Relaxed structures from a DFT study of these cases:
- the reaction HfCl4 → HfCl3* + Cl* at a full inhibitor layer of (dimethylamino)dimethyl(3,3,3-trifluoropropyl)silane (bound by SiMe2(C2H4CF3)(NMe2) → SiC7H15NF3* + ½ H2; 1.9 per nm²) on bare Ru(0001)
- the reaction HfCl4 → HfCl4* (between the inhibitors) at a full inhibitor layer of (dimethylamino)dimethyl(3,3,3-trifluoropropyl)silane (bound by SiMe2(C2H4CF3)(NMe2) → SiC7H15NF3* + ½ H2; 1.9 per nm²) on bare Ru(0001)
- the reaction [C7H15F3NSi]* + HfCl4 → Cl* + [C7H15F3NSi]HfCl3* at a full inhibitor layer of (dimethylamino)dimethyl(3,3,3-trifluoropropyl)silane (bound by SiMe2(C2H4CF3)(NMe2) → SiC7H15NF3* + ½ H2; 1.9 per nm²) on bare Ru(0001)
- HfCl4 adsorbed on a full inhibitor layer of (dimethylamino)dimethyl(3,3,3-trifluoropropyl)silane (bound by SiMe2(C2H4CF3)(NMe2) → SiC7H15NF3* + ½ H2; 1.9 per nm²), less one molecule per cell, on bare Ru(0001)
- the reaction HfCl4 → HfCl3* + Cl* at a full inhibitor layer of (dimethylamino)dimethyl(3,3,3-trifluoropropyl)silane (bound by SiMe2(C2H4CF3)(NMe2) → SiC7H15NF3* + ½ H2; 1.9 per nm²), less one molecule per cell, on bare Ru(0001)

They can include metastable forms and reference structures, such as a clean host or a free molecule. Learned potentials proposed many of the starting structures, and made any amorphous part.

A slab (C14F6H30N2Ru100Si2), relaxed in r2SCAN+rVV10 with the first 50 atoms held:
154
Lattice="13.485 0 0 -6.7425 11.6784 0 0 0 25" pbc="T T F"
Ru 0 1.557 6
Ru 2.697 1.557 6
Ru 5.394 1.557 6
Ru 8.091 1.557 6
Ru 10.788 1.557 6
Ru -1.349 3.893 6
Ru 1.348 3.893 6
Ru 4.045 3.893 6
Ru 6.742 3.893 6
Ru 9.439 3.893 6
Ru -2.697 6.229 6
Ru 0 6.229 6
Ru 2.697 6.229 6
Ru 5.394 6.229 6
Ru 8.091 6.229 6
Ru -4.046 8.564 6
Ru -1.349 8.564 6
Ru 1.348 8.564 6
Ru 4.045 8.564 6
Ru 6.742 8.564 6
Ru -5.394 10.9 6
Ru -2.697 10.9 6
Ru 0 10.9 6
Ru 2.697 10.9 6
Ru 5.394 10.9 6
Ru 1.348 0.779 8.126
Ru 4.045 0.779 8.126
Ru 6.742 0.779 8.126
Ru 9.439 0.779 8.126
Ru 12.136 0.779 8.126
Ru 0 3.114 8.126
Ru 2.697 3.114 8.126
Ru 5.394 3.114 8.126
Ru 8.091 3.114 8.126
Ru 10.788 3.114 8.126
Ru -1.349 5.45 8.126
Ru 1.348 5.45 8.126
Ru 4.045 5.45 8.126
Ru 6.742 5.45 8.126
Ru 9.439 5.45 8.126
Ru -2.697 7.786 8.126
Ru 0 7.786 8.126
Ru 2.697 7.786 8.126
Ru 5.394 7.786 8.126
Ru 8.091 7.786 8.126
Ru -4.046 10.121 8.126
Ru -1.349 10.121 8.126
Ru 1.348 10.121 8.126
Ru 4.045 10.121 8.126
Ru 6.742 10.121 8.126
Ru 2.697 1.555 10.225
Ru 5.394 1.559 10.248
Ru 8.091 1.554 10.249
Ru 10.788 1.561 10.248
Ru 1.344 3.883 10.25
Ru 9.44 3.893 10.241
Ru -2.711 6.223 10.234
Ru 2.697 6.236 10.247
Ru -5.395 10.897 10.248
Ru 2.695 10.901 10.246
Ru 0.003 1.565 10.258
Ru -1.338 3.887 10.271
Ru 4.048 3.883 10.251
Ru 6.742 3.895 10.251
Ru -0.011 6.233 10.251
Ru 5.398 6.231 10.257
Ru 8.087 6.232 10.26
Ru -4.052 8.563 10.259
Ru -1.344 8.577 10.252
Ru 1.348 8.563 10.253
Ru 4.042 8.562 10.26
Ru 6.741 8.566 10.256
Ru -2.694 10.899 10.259
Ru -0.002 10.903 10.254
Ru 5.391 10.905 10.255
Ru 1.364 0.754 12.277
Ru 4.052 0.777 12.297
Ru 6.745 0.783 12.303
Ru 9.437 0.781 12.304
Ru 12.116 0.775 12.298
Ru 5.435 3.097 12.301
Ru 8.105 3.113 12.291
Ru 10.777 3.087 12.292
Ru 2.707 3.16 12.322
Ru 4.059 5.434 12.326
Ru 6.735 5.419 12.296
Ru -1.363 5.464 12.296
Ru 1.363 5.467 12.305
Ru 9.454 5.469 12.349
Ru -2.677 7.776 12.311
Ru 0.02 7.811 12.297
Ru 2.69 7.824 12.306
Ru 5.367 7.8 12.298
Ru -1.339 10.136 12.304
Ru 1.35 10.118 12.307
Ru 4.041 10.126 12.298
Ru -4.031 10.156 12.293
Ru 6.718 10.155 12.285
Ru 0.007 3.072 12.415
Ru 8.044 7.814 12.389
C 2.588 4.523 14.015
C -3.104 6.344 14.092
H 1.78 5.337 14.182
H -2.726 7.435 14.2
H 3.511 5.006 14.431
H -2.276 5.78 14.549
H 2.908 1.078 14.686
N 7.995 7.922 14.701
H -5.435 10.032 14.738
H 0.464 0.824 14.849
N 0.213 2.932 14.763
H 7.053 4.953 14.779
H -3.839 9.265 14.831
H 12.27 1.377 14.903
H 8.871 3.332 14.885
H 6.072 7.024 14.869
H 6.082 8.795 14.886
H -1.735 3.695 14.96
H -0.45 4.918 15.07
C -0.196 1.597 15.248
C 6.613 7.901 15.232
C -4.877 9.188 15.164
Si 1.93 3.296 15.265
Si 8.957 6.499 15.287
C -0.734 3.902 15.352
C 2.984 1.762 15.541
H 4.011 2.152 15.499
F 6.426 2.546 15.607
C 7.779 5.07 15.598
C 8.467 3.729 15.828
F -2.51 10.936 16.101
H -0.191 1.557 16.349
H 6.611 7.902 16.332
H -4.901 9.264 16.259
C 7.525 2.692 16.378
H -0.757 3.824 16.447
F 8.109 1.486 16.476
H 9.299 3.796 16.536
H 7.205 5.344 16.492
H 1.884 0.367 16.801
C 2.782 0.988 16.842
C 1.864 4.163 16.931
H 1.438 5.165 16.858
H -3.071 7.707 16.934
C -3.816 6.91 16.976
C 3.934 0.063 17.141
H 2.889 4.269 17.302
H -3.318 6.023 17.38
F 5.055 0.734 17.454
F 7.084 3.02 17.616
H 2.687 1.642 17.712
H 1.3 3.613 17.689
H 8.901 7.2 17.698
F -3.093 10.933 18.19

A slab (C14F6H30N2Ru100Si2), relaxed in r2SCAN+rVV10 with the first 50 atoms held:
154
Lattice="13.485 0 0 -6.7425 11.6784 0 0 0 25" pbc="T T F"
Ru 0 1.557 6
Ru 2.697 1.557 6
Ru 5.394 1.557 6
Ru 8.091 1.557 6
Ru 10.788 1.557 6
Ru -1.349 3.893 6
Ru 1.348 3.893 6
Ru 4.045 3.893 6
Ru 6.742 3.893 6
Ru 9.439 3.893 6
Ru -2.697 6.229 6
Ru 0 6.229 6
Ru 2.697 6.229 6
Ru 5.394 6.229 6
Ru 8.091 6.229 6
Ru -4.046 8.564 6
Ru -1.349 8.564 6
Ru 1.348 8.564 6
Ru 4.045 8.564 6
Ru 6.742 8.564 6
Ru -5.394 10.9 6
Ru -2.697 10.9 6
Ru 0 10.9 6
Ru 2.697 10.9 6
Ru 5.394 10.9 6
Ru 1.348 0.779 8.126
Ru 4.045 0.779 8.126
Ru 6.742 0.779 8.126
Ru 9.439 0.779 8.126
Ru 12.136 0.779 8.126
Ru 0 3.114 8.126
Ru 2.697 3.114 8.126
Ru 5.394 3.114 8.126
Ru 8.091 3.114 8.126
Ru 10.788 3.114 8.126
Ru -1.349 5.45 8.126
Ru 1.348 5.45 8.126
Ru 4.045 5.45 8.126
Ru 6.742 5.45 8.126
Ru 9.439 5.45 8.126
Ru -2.697 7.786 8.126
Ru 0 7.786 8.126
Ru 2.697 7.786 8.126
Ru 5.394 7.786 8.126
Ru 8.091 7.786 8.126
Ru -4.046 10.121 8.126
Ru -1.349 10.121 8.126
Ru 1.348 10.121 8.126
Ru 4.045 10.121 8.126
Ru 6.742 10.121 8.126
Ru 2.698 1.554 10.223
Ru 5.395 1.559 10.245
Ru 10.787 1.562 10.247
Ru 4.046 3.883 10.25
Ru 9.439 3.893 10.241
Ru -2.712 6.223 10.244
Ru -0.008 6.234 10.25
Ru 2.698 6.236 10.246
Ru -5.395 10.898 10.248
Ru 2.695 10.902 10.247
Ru 0.005 1.565 10.256
Ru 8.091 1.554 10.252
Ru -1.339 3.885 10.266
Ru 1.344 3.882 10.251
Ru 6.742 3.895 10.253
Ru 5.399 6.231 10.26
Ru 8.088 6.233 10.263
Ru -4.051 8.562 10.26
Ru -1.345 8.575 10.256
Ru 1.347 8.562 10.252
Ru 4.04 8.563 10.258
Ru 6.741 8.566 10.255
Ru -2.694 10.898 10.258
Ru -0.002 10.902 10.252
Ru 5.39 10.906 10.253
Ru 1.37 0.759 12.279
Ru 4.053 0.78 12.29
Ru 6.741 0.785 12.303
Ru 9.438 0.779 12.303
Ru 12.118 0.777 12.298
Ru 5.433 3.093 12.299
Ru 8.101 3.11 12.298
Ru 10.777 3.091 12.29
Ru 2.709 3.155 12.329
Ru 4.06 5.433 12.325
Ru 6.733 5.424 12.299
Ru -1.349 5.461 12.286
Ru 1.368 5.467 12.305
Ru -2.676 7.762 12.323
Ru 0.017 7.809 12.298
Ru 2.691 7.825 12.305
Ru 5.364 7.8 12.298
Ru -1.337 10.139 12.305
Ru 1.351 10.118 12.306
Ru 4.038 10.128 12.297
Ru -4.031 10.16 12.292
Ru 6.714 10.162 12.281
Ru 0.004 3.073 12.413
Ru 9.464 5.481 12.355
Ru 8.043 7.827 12.386
C 2.587 4.505 14.018
H 1.791 5.337 14.174
C -3.206 6.354 14.158
H -2.787 7.427 14.234
H 3.507 4.98 14.444
H -2.407 5.768 14.625
H -5.311 10.119 14.635
N 0.152 2.982 14.734
H 8.617 3.478 14.656
H 6.854 5.268 14.679
N 7.968 8.015 14.685
H 5.974 7.277 14.82
H -3.777 9.249 14.842
H 0.296 0.864 14.889
H 2.593 0.954 14.882
H 12.132 1.509 14.913
H 4.744 2.095 14.922
H -1.77 3.808 14.874
H 6.128 9.039 14.868
H -0.451 5.002 14.952
C -4.834 9.258 15.122
C 6.583 8.101 15.201
C -0.326 1.681 15.257
Si 1.86 3.314 15.268
C -0.77 4.006 15.269
Si 8.848 6.56 15.332
H 7.141 3.053 15.517
C 8.005 3.721 15.543
C 7.569 5.183 15.519
C 2.745 1.705 15.667
F -2.08 11.238 15.736
C 4.245 1.893 15.88
H -4.908 9.393 16.208
H 6.568 8.081 16.301
H -0.33 1.679 16.357
H -0.818 3.969 16.364
H 6.982 5.405 16.418
C 4.9 0.67 16.464
F 6.236 0.816 16.546
H 2.288 1.32 16.587
H 4.475 2.718 16.561
F 9.077 1.998 16.734
C 8.826 3.315 16.728
F 10.038 3.938 16.741
H 1.36 5.22 16.826
C 1.787 4.22 16.912
C -4.034 7.018 17.048
H -3.248 7.774 17.019
H 2.804 4.336 17.299
H 9.852 6.139 17.553
F 4.456 0.409 17.716
H 1.219 3.67 17.667
H 8.637 7.403 17.67
F 8.235 3.618 17.904

A slab (C14F6H30N2Ru100Si2), relaxed in r2SCAN+rVV10 with the first 50 atoms held:
154
Lattice="13.485 0 0 -6.7425 11.6784 0 0 0 25" pbc="T T F"
Ru 0 1.557 6
Ru 2.697 1.557 6
Ru 5.394 1.557 6
Ru 8.091 1.557 6
Ru 10.788 1.557 6
Ru -1.349 3.893 6
Ru 1.348 3.893 6
Ru 4.045 3.893 6
Ru 6.742 3.893 6
Ru 9.439 3.893 6
Ru -2.697 6.229 6
Ru 0 6.229 6
Ru 2.697 6.229 6
Ru 5.394 6.229 6
Ru 8.091 6.229 6
Ru -4.046 8.564 6
Ru -1.349 8.564 6
Ru 1.348 8.564 6
Ru 4.045 8.564 6
Ru 6.742 8.564 6
Ru -5.394 10.9 6
Ru -2.697 10.9 6
Ru 0 10.9 6
Ru 2.697 10.9 6
Ru 5.394 10.9 6
Ru 1.348 0.779 8.126
Ru 4.045 0.779 8.126
Ru 6.742 0.779 8.126
Ru 9.439 0.779 8.126
Ru 12.136 0.779 8.126
Ru 0 3.114 8.126
Ru 2.697 3.114 8.126
Ru 5.394 3.114 8.126
Ru 8.091 3.114 8.126
Ru 10.788 3.114 8.126
Ru -1.349 5.45 8.126
Ru 1.348 5.45 8.126
Ru 4.045 5.45 8.126
Ru 6.742 5.45 8.126
Ru 9.439 5.45 8.126
Ru -2.697 7.786 8.126
Ru 0 7.786 8.126
Ru 2.697 7.786 8.126
Ru 5.394 7.786 8.126
Ru 8.091 7.786 8.126
Ru -4.046 10.121 8.126
Ru -1.349 10.121 8.126
Ru 1.348 10.121 8.126
Ru 4.045 10.121 8.126
Ru 6.742 10.121 8.126
Ru 2.697 1.553 10.224
Ru 5.397 1.559 10.249
Ru 10.787 1.558 10.247
Ru 9.449 3.885 10.242
Ru 2.696 6.238 10.249
Ru 5.393 6.236 10.246
Ru 1.349 8.565 10.247
Ru -5.391 10.9 10.249
Ru 0.008 1.563 10.259
Ru 8.093 1.551 10.261
Ru -1.341 3.888 10.252
Ru 1.343 3.879 10.252
Ru 4.043 3.881 10.253
Ru 6.734 3.905 10.259
Ru -2.686 6.235 10.251
Ru -0.001 6.231 10.251
Ru 8.082 6.239 10.253
Ru -4.052 8.559 10.256
Ru -1.345 8.568 10.26
Ru 4.045 8.565 10.257
Ru 6.743 8.556 10.262
Ru -2.693 10.898 10.251
Ru 0.002 10.901 10.252
Ru 2.698 10.901 10.251
Ru 5.396 10.901 10.258
Ru 1.374 0.761 12.293
Ru 4.058 0.78 12.293
Ru 6.737 0.776 12.306
Ru 9.445 0.769 12.307
Ru 12.124 0.759 12.293
Ru 5.398 3.08 12.304
Ru 8.079 3.099 12.314
Ru 10.787 3.08 12.282
Ru 2.698 3.155 12.342
Ru 4.068 5.445 12.304
Ru 9.454 5.422 12.289
Ru -1.351 5.475 12.292
Ru 1.374 5.461 12.302
Ru -2.658 7.794 12.296
Ru -0.003 7.799 12.304
Ru 2.708 7.819 12.303
Ru 5.366 7.794 12.299
Ru -1.342 10.131 12.301
Ru 1.355 10.113 12.305
Ru 4.05 10.117 12.303
Ru 6.737 10.142 12.295
Ru -4.032 10.156 12.285
Ru -0.036 3.091 12.407
Ru 6.796 5.43 12.352
Ru 8.084 7.822 12.398
C 8.063 4.939 14.05
C 2.473 4.438 14.071
H 9.222 5.101 14.125
H 1.721 5.314 14.187
H 7.975 3.918 14.489
H 3.393 4.888 14.499
N -0.083 3.119 14.711
N 8.152 7.859 14.702
H -3.692 9.188 14.689
H 2.175 0.877 14.828
H -1.927 4.142 14.76
H -0.509 5.207 14.825
H -3.236 7.472 14.762
H 7.577 9.886 14.819
H -0.17 1.004 14.921
H 11.747 1.822 14.913
H 6.228 8.743 14.946
H 4.417 1.855 15.006
H 5.231 6.503 15.063
C -3.958 8.218 15.12
C -0.918 4.253 15.174
C 7.264 8.92 15.237
C -0.703 1.891 15.264
Si 1.632 3.288 15.292
Si 7.665 6.226 15.343
C 2.357 1.589 15.646
F -2.551 10.991 15.741
C 3.854 1.657 15.929
C 5.881 6.263 15.911
H 4.518 4.572 16.105
H -3.875 8.296 16.211
H -0.99 4.273 16.268
H 7.338 8.98 16.332
H -0.711 1.915 16.363
H 6.181 4.114 16.382
C 4.41 0.392 16.521
H 1.833 1.212 16.533
C 5.457 4.922 16.535
H 4.1 2.441 16.649
H 9.793 5.802 16.567
H 5.744 7.067 16.641
F 5.74 0.483 16.708
C 8.735 5.851 16.836
H 1.327 5.184 16.915
C 1.567 4.121 16.973
H 8.458 4.877 17.246
H 2.531 4.034 17.477
H 0.834 3.642 17.629
H 8.621 6.581 17.641
F 3.86 0.112 17.725
C 5.223 5.021 18.016
F 4.234 5.888 18.314
F 4.868 3.825 18.539
F 6.315 5.433 18.691

A slab (C14Cl4F6H30HfN2Ru100Si2), relaxed in r2SCAN+rVV10 with the first 50 atoms held:
159
Lattice="13.485 0 0 -6.7425 11.6784 0 0 0 25" pbc="T T F"
Ru 0 1.557 6
Ru 2.697 1.557 6
Ru 5.394 1.557 6
Ru 8.091 1.557 6
Ru 10.788 1.557 6
Ru -1.349 3.893 6
Ru 1.348 3.893 6
Ru 4.045 3.893 6
Ru 6.742 3.893 6
Ru 9.439 3.893 6
Ru -2.697 6.229 6
Ru 0 6.229 6
Ru 2.697 6.229 6
Ru 5.394 6.229 6
Ru 8.091 6.229 6
Ru -4.046 8.564 6
Ru -1.349 8.564 6
Ru 1.348 8.564 6
Ru 4.045 8.564 6
Ru 6.742 8.564 6
Ru -5.394 10.9 6
Ru -2.697 10.9 6
Ru 0 10.9 6
Ru 2.697 10.9 6
Ru 5.394 10.9 6
Ru 1.348 0.779 8.126
Ru 4.045 0.779 8.126
Ru 6.742 0.779 8.126
Ru 9.439 0.779 8.126
Ru 12.136 0.779 8.126
Ru 0 3.114 8.126
Ru 2.697 3.114 8.126
Ru 5.394 3.114 8.126
Ru 8.091 3.114 8.126
Ru 10.788 3.114 8.126
Ru -1.349 5.45 8.126
Ru 1.348 5.45 8.126
Ru 4.045 5.45 8.126
Ru 6.742 5.45 8.126
Ru 9.439 5.45 8.126
Ru -2.697 7.786 8.126
Ru 0 7.786 8.126
Ru 2.697 7.786 8.126
Ru 5.394 7.786 8.126
Ru 8.091 7.786 8.126
Ru -4.046 10.121 8.126
Ru -1.349 10.121 8.126
Ru 1.348 10.121 8.126
Ru 4.045 10.121 8.126
Ru 6.742 10.121 8.126
Ru 2.696 1.552 10.228
Ru 8.09 1.553 10.248
Ru 4.037 3.886 10.249
Ru 0.007 6.233 10.249
Ru -1.345 8.568 10.228
Ru -0.01 10.908 10.238
Ru 2.694 10.901 10.236
Ru 5.404 10.914 10.212
Ru 0.008 1.571 10.262
Ru 5.397 1.561 10.256
Ru 10.795 1.554 10.265
Ru -1.341 3.881 10.252
Ru 1.345 3.884 10.256
Ru 6.742 3.896 10.252
Ru 9.438 3.9 10.251
Ru -2.719 6.225 10.26
Ru 2.7 6.234 10.257
Ru 5.393 6.229 10.268
Ru 8.085 6.228 10.255
Ru -4.058 8.553 10.265
Ru 1.369 8.57 10.292
Ru 4.042 8.557 10.254
Ru 6.745 8.567 10.26
Ru -5.392 10.899 10.251
Ru -2.7 10.901 10.255
Ru 1.364 0.763 12.291
Ru 4.053 0.77 12.287
Ru 6.717 0.804 12.298
Ru 9.486 0.814 12.302
Ru 12.135 0.769 12.303
Ru 2.732 3.134 12.321
Ru 5.412 3.113 12.292
Ru 8.108 3.085 12.289
Ru 10.775 3.089 12.289
Ru -1.353 5.44 12.263
Ru 4.064 5.406 12.313
Ru 6.733 5.419 12.299
Ru 1.338 5.475 12.261
Ru -2.664 7.801 12.284
Ru -0.011 7.794 12.296
Ru 5.398 7.802 12.298
Ru -1.369 10.128 12.302
Ru 4.102 10.139 12.316
Ru -4.078 10.153 12.282
Ru 1.34 10.163 12.336
Ru 6.736 10.154 12.284
Ru 0.037 3.122 12.402
Ru 9.452 5.449 12.356
Ru 2.71 7.776 12.397
Ru 8.054 7.785 12.399
C 3.213 3.828 14.289
Cl -1.286 8.538 14.283
H 3.22 4.918 14.5
H -1.099 5.006 14.518
H 6.412 5.137 14.543
C 9.89 5.555 14.455
Hf 3.166 9.963 14.616
H 1.543 0.706 14.683
H 4.09 0.948 14.728
N 0.205 3.348 14.686
H 4.163 3.436 14.686
H 0.62 5.445 14.712
H -2.733 6.197 14.674
H 5.821 7.347 14.66
N 7.904 7.792 14.697
H -5.038 9.831 14.681
Cl 1.023 11.069 14.715
H 8.06 3.225 14.755
H 10.127 4.559 14.849
H 6.238 9.077 14.827
H -0.619 1.421 15.043
H 11.688 2.731 15.002
C -0.16 4.739 15.022
Cl 2.777 7.614 15.015
C 6.516 8.062 15.123
H -3.704 8.715 15.069
C -4.764 8.912 15.22
C -0.79 2.458 15.333
H 6.464 2.918 15.414
Si 1.888 3.05 15.351
Si 8.479 6.212 15.426
C 2.066 1.182 15.535
C 7.021 5.016 15.465
H -3.303 11.178 15.473
C 3.471 0.589 15.569
C 7.361 3.527 15.551
H -0.33 4.864 16.099
H 6.405 7.991 16.215
H 6.335 5.285 16.277
H -4.953 9.075 16.288
Cl 4.535 10.891 16.307
H 1.507 0.862 16.422
H -0.751 2.543 16.427
C 4.261 0.871 16.817
C 7.984 3.072 16.844
F 5.39 0.146 16.852
F 7.976 1.734 16.946
F 4.635 2.175 16.906
F 9.283 3.457 16.952
H 1.894 4.917 17.014
C 1.897 3.826 17.059
C 8.951 6.622 17.195
H -3.627 7.228 17.244
H 2.805 3.524 17.583
H 1.049 3.508 17.671
H 9.143 5.7 17.743
H 8.159 7.156 17.728
F 3.571 0.593 17.941
F 7.349 3.56 17.929

A slab (C14Cl4F6H30HfN2Ru100Si2), relaxed in r2SCAN+rVV10 with the first 50 atoms held:
159
Lattice="13.485 0 0 -6.7425 11.6784 0 0 0 25" pbc="T T F"
Ru 0 1.557 6
Ru 2.697 1.557 6
Ru 5.394 1.557 6
Ru 8.091 1.557 6
Ru 10.788 1.557 6
Ru -1.349 3.893 6
Ru 1.348 3.893 6
Ru 4.045 3.893 6
Ru 6.742 3.893 6
Ru 9.439 3.893 6
Ru -2.697 6.229 6
Ru 0 6.229 6
Ru 2.697 6.229 6
Ru 5.394 6.229 6
Ru 8.091 6.229 6
Ru -4.046 8.564 6
Ru -1.349 8.564 6
Ru 1.348 8.564 6
Ru 4.045 8.564 6
Ru 6.742 8.564 6
Ru -5.394 10.9 6
Ru -2.697 10.9 6
Ru 0 10.9 6
Ru 2.697 10.9 6
Ru 5.394 10.9 6
Ru 1.348 0.779 8.126
Ru 4.045 0.779 8.126
Ru 6.742 0.779 8.126
Ru 9.439 0.779 8.126
Ru 12.136 0.779 8.126
Ru 0 3.114 8.126
Ru 2.697 3.114 8.126
Ru 5.394 3.114 8.126
Ru 8.091 3.114 8.126
Ru 10.788 3.114 8.126
Ru -1.349 5.45 8.126
Ru 1.348 5.45 8.126
Ru 4.045 5.45 8.126
Ru 6.742 5.45 8.126
Ru 9.439 5.45 8.126
Ru -2.697 7.786 8.126
Ru 0 7.786 8.126
Ru 2.697 7.786 8.126
Ru 5.394 7.786 8.126
Ru 8.091 7.786 8.126
Ru -4.046 10.121 8.126
Ru -1.349 10.121 8.126
Ru 1.348 10.121 8.126
Ru 4.045 10.121 8.126
Ru 6.742 10.121 8.126
Ru 2.701 1.553 10.219
Ru 9.441 3.894 10.238
Ru -2.714 6.223 10.24
Ru 2.696 6.23 10.25
Ru -1.348 8.572 10.248
Ru -5.387 10.898 10.245
Ru -0.008 10.916 10.222
Ru 5.398 10.913 10.217
Ru 0.008 1.57 10.258
Ru 5.392 1.556 10.256
Ru 8.095 1.555 10.256
Ru 10.789 1.557 10.267
Ru -1.343 3.884 10.274
Ru 1.342 3.881 10.253
Ru 4.047 3.882 10.252
Ru 6.747 3.896 10.256
Ru -0.009 6.228 10.264
Ru 5.397 6.228 10.257
Ru 8.09 6.23 10.259
Ru 1.369 8.549 10.259
Ru -4.052 8.563 10.256
Ru 4.036 8.559 10.257
Ru 6.743 8.567 10.251
Ru -2.702 10.898 10.263
Ru 2.704 10.9 10.253
Ru 1.366 0.761 12.272
Ru 4.039 0.788 12.293
Ru 6.713 0.828 12.296
Ru 12.134 0.773 12.291
Ru 2.71 3.145 12.328
Ru 5.432 3.105 12.3
Ru 8.091 3.146 12.288
Ru 10.781 3.112 12.288
Ru -1.371 5.447 12.292
Ru 1.361 5.432 12.294
Ru 4.072 5.409 12.306
Ru 6.737 5.417 12.296
Ru -2.697 7.772 12.303
Ru 0.006 7.784 12.299
Ru 5.4 7.802 12.29
Ru 1.295 10.096 12.278
Ru 4.108 10.12 12.315
Ru -4.044 10.158 12.289
Ru -1.364 10.163 12.299
Ru 6.728 10.162 12.272
Ru 9.421 0.805 12.372
Ru -0.005 3.074 12.409
Ru 9.461 5.48 12.374
Ru 2.728 7.774 12.39
Ru 8.042 7.816 12.377
C 2.572 4.436 14.032
C -3.142 6.424 14.126
H 1.775 5.259 14.179
H -2.761 7.522 14.189
Cl 0.178 9.462 14.366
H 3.488 4.908 14.459
H -2.307 5.878 14.585
H -5.768 10.065 14.641
Hf 2.943 10.109 14.568
N 0.113 2.97 14.733
N 7.916 7.963 14.669
H 5.929 8.663 14.709
Cl 8.76 0.715 14.779
H 7.172 5.095 14.836
H 6.076 6.892 14.799
H -4.085 9.496 14.781
H 0.176 0.841 14.86
H 2.501 0.876 14.855
H 12.039 1.55 14.892
H -1.786 3.849 14.898
Cl 2.884 7.674 14.931
H 4.699 1.9 14.965
H -0.432 5.005 14.976
H 9.088 3.514 15.116
C 6.514 7.835 15.127
C -5.118 9.307 15.098
C -0.413 1.678 15.236
Si 1.828 3.25 15.281
C -0.775 4.014 15.285
Si 8.97 6.651 15.371
C 2.659 1.609 15.656
C 7.834 5.191 15.711
C 4.159 1.746 15.91
C 8.415 3.798 15.934
F -2.266 11.072 15.852
H 7.614 3.054 15.95
H 6.438 7.913 16.22
H -5.181 9.424 16.186
H -0.425 1.655 16.335
Cl 4.561 10.548 16.258
H -0.813 3.966 16.378
C 4.738 0.517 16.555
H 2.169 1.222 16.558
H 4.401 2.582 16.573
H 7.187 5.457 16.555
F 6.075 0.603 16.682
H 1.368 5.152 16.848
H -3.2 8.208 16.806
C 1.785 4.147 16.929
C -3.818 7.322 16.973
C 9.173 3.63 17.218
F 10.357 4.302 17.204
H 2.809 4.256 17.299
F 9.475 2.347 17.466
H -3.194 6.571 17.456
H 1.224 3.599 17.69
H 8.877 7.59 17.68
F 4.238 0.313 17.795
F 8.492 4.091 18.287
